* (100) FeYGe surface [I4/mmm, No. 139], 4.0 Å thick film: PBEsol mean distance to the nearest neighbour 2.439 Å, distance between the film's outermost nuclei 2.220 Å, shortest distance between two atoms 2.282 Å
* InRuZr, slab model of the (010) surface, thickness ≈ 12 Å, indexed as {001} in the underlying tetragonal cell, Zn substituted for the outermost In: PBEsol mean distance to the nearest neighbour 2.660 Å, height between the outermost atoms 8.896 Å, distance from a replaced site to the nearest atom of the rest of the film 2.580 Å
* (11-20) In₂Ag₂MgSr surface [P-3m1, No. 164], 9.4 Å thick film: r2SCAN mean distance to the nearest neighbour 2.926 Å, distance between the film's outermost nuclei 7.523 Å, shortest distance between two atoms 2.751 Å
* SnHfSSe₃ [Pm, No. 6], free-standing 2D crystal, thickness of 2 layers: r2SCAN+D3(BJ) mean distance to the nearest neighbour 2.614 Å, height between the outermost atoms 9.323 Å, mean spacing of the layers 6.187 Å
* (111) bcc V surface, 16.2 Å thick film: r2SCAN mean distance to the nearest neighbour 2.461 Å, distance between the film's outermost nuclei 14.79 Å, shortest distance between two atoms 2.268 Å
* MnNaRb₂F₆, slab model of the (100) surface, approximately 12 Å thick, with Cl on the outermost F sites: PBEsol mean distance to the nearest neighbour 2.192 Å, height between the outermost atoms 12.33 Å, distance from a replaced site to the nearest atom of the rest of the film 2.197 Å
* Fe5Ir [Cmmm], (100) surface, 4.0 Å film: PBEsol mean distance to the nearest neighbour 2.416 Å, distance between the film's outermost nuclei 2.040 Å, shortest distance between two atoms 2.397 Å
* (11-20) PbHgO₃ surface [R-3, No. 148], 8.7 Å thick film: r2SCAN mean distance to the nearest neighbour 2.121 Å, distance between the film's outermost nuclei 8.131 Å, shortest distance between two atoms 2.001 Å
* (010) BiCu₂Ba₂S₅ surface [C2/m, No. 12], 6.0 Å thick film: r2SCAN mean distance to the nearest neighbour 2.476 Å, distance between the film's outermost nuclei 4.453 Å, shortest distance between two atoms 2.182 Å
* (110) PdTa surface [P4/mmm, No. 123], 11.8 Å thick film: r2SCAN mean distance to the nearest neighbour 2.752 Å, distance between the film's outermost nuclei 9.757 Å, shortest distance between two atoms 2.722 Å
* VMnGa [I4mm], (100) surface, 11.8 Å film: PBEsol (remark: doubtful) mean distance to the nearest neighbour 2.409 Å, distance between the film's outermost nuclei 10.66 Å, shortest distance between two atoms 2.208 Å
* (100) Ir₃MoTi₄ surface [I4/mmm, No. 139], 6.6 Å thick film: r2SCAN mean distance to the nearest neighbour 2.626 Å, distance between the film's outermost nuclei 4.465 Å, shortest distance between two atoms 2.559 Å
* (010) Hf₂Se₃ surface [C2/c, No. 15], 16.7 Å thick film: r2SCAN mean distance to the nearest neighbour 2.595 Å, distance between the film's outermost nuclei 15.35 Å, shortest distance between two atoms 2.469 Å
* (010) GaCu₂Ca₂ surface [C2/c, No. 15], 8.3 Å thick film: r2SCAN mean distance to the nearest neighbour 2.636 Å, distance between the film's outermost nuclei 7.179 Å, shortest distance between two atoms 2.358 Å
* (110) InLa₃Mg₂ surface [P4/mmm, No. 123], 11.0 Å thick film: r2SCAN mean distance to the nearest neighbour 3.345 Å, distance between the film's outermost nuclei 8.357 Å, shortest distance between two atoms 3.305 Å
* NbCaB₄, slab model of the (11-20) surface, approximately 8 Å thick, with Mg on the outermost Ca sites: PBEsol mean distance to the nearest neighbour 1.978 Å, height between the outermost atoms 6.704 Å, distance from a replaced site to the nearest atom of the rest of the film 2.783 Å
* (11-20) NiCo₅Ru surface [R3m, No. 160], 5.0 Å thick film: r2SCAN mean distance to the nearest neighbour 2.364 Å, distance between the film's outermost nuclei 3.738 Å, shortest distance between two atoms 2.327 Å
* Zr3Ga3Al, (100) film, about 10 Å thick (on the ordered crystal's own axes), with Ge for the outermost Al: PBEsol mean distance to the nearest neighbour 2.644 Å, height between the outermost atoms 9.044 Å, distance from a replaced site to the nearest atom of the rest of the film 2.540 Å
* (10-10) HfScP₂ surface [R-3m, No. 166], 10.6 Å thick film: r2SCAN mean distance to the nearest neighbour 2.534 Å, distance between the film's outermost nuclei 9.692 Å, shortest distance between two atoms 2.419 Å
* (110) AuRu₂Y₃ surface [P4/mmm, No. 123], 9.6 Å thick film: r2SCAN mean distance to the nearest neighbour 2.863 Å, distance between the film's outermost nuclei 7.428 Å, shortest distance between two atoms 2.725 Å
* (010) Zn₅Co₆Hf surface [Cmmm, No. 65], 6.1 Å thick film: PBEsol mean distance to the nearest neighbour 2.450 Å, distance between the film's outermost nuclei 4.248 Å, shortest distance between two atoms 2.415 Å
* (10-10) InNi₂Mg surface [P6₃/mmc, No. 194], 11.1 Å thick film: r2SCAN mean distance to the nearest neighbour 2.462 Å, distance between the film's outermost nuclei 9.745 Å, shortest distance between two atoms 2.346 Å
* ScMoO2 [R-3m], (11-20) surface, 6.0 Å film: r2SCAN mean distance to the nearest neighbour 2.022 Å, distance between the film's outermost nuclei 4.577 Å, shortest distance between two atoms 1.957 Å
* (010) InSc₂Y₃N₆ surface [Cmmm, No. 65], 21.3 Å thick film: HSE06 mean distance to the nearest neighbour 2.284 Å, distance between the film's outermost nuclei 19.07 Å, shortest distance between two atoms 2.165 Å
* (010) OII-HfO₂ surface, 8.2 Å thick film: HSE06 mean distance to the nearest neighbour 2.065 Å, distance between the film's outermost nuclei 8.126 Å, shortest distance between two atoms 1.975 Å
* (110) SnPdRhHf surface [F-43m, No. 216], 6.9 Å thick film: r2SCAN mean distance to the nearest neighbour 2.720 Å, distance between the film's outermost nuclei 4.869 Å, shortest distance between two atoms 2.657 Å
* Sc2Ti2Sn2O [I4/mmm], (100) surface, 8.2 Å film: r2SCAN mean distance to the nearest neighbour 2.354 Å, distance between the film's outermost nuclei 6.678 Å, shortest distance between two atoms 1.993 Å
* (010) Ni₂CoTe₂ surface [Ibam, No. 72], 5.2 Å thick film: r2SCAN mean distance to the nearest neighbour 2.523 Å, distance between the film's outermost nuclei 3.211 Å, shortest distance between two atoms 2.518 Å
* ordered Hf₀.₅Zr₀.₂₅Ti₀.₂₅Se₂ [C2/m, No. 12], free-standing 2D crystal, layer count 1: HSE06+D3 mean distance to the nearest neighbour 2.610 Å, height between the outermost atoms 3.158 Å, lattice constant a 7.413 Å, lattice constant b 12.84 Å
* (001) Ga₂Zn₂Hf surface [Cmcm, No. 63], 7.7 Å thick film: r2SCAN mean distance to the nearest neighbour 2.629 Å, distance between the film's outermost nuclei 6.204 Å, shortest distance between two atoms 2.511 Å
* (11-20) Cu₃NiSr₂Si₂ surface [P3m1, No. 156], 4.1 Å thick film: r2SCAN mean distance to the nearest neighbour 2.465 Å, distance between the film's outermost nuclei 2.285 Å, shortest distance between two atoms 2.195 Å
* (10-10) Cu₂RhSc₃ surface [P-3m1, No. 164], 7.8 Å thick film: r2SCAN mean distance to the nearest neighbour 2.646 Å, distance between the film's outermost nuclei 6.515 Å, shortest distance between two atoms 2.546 Å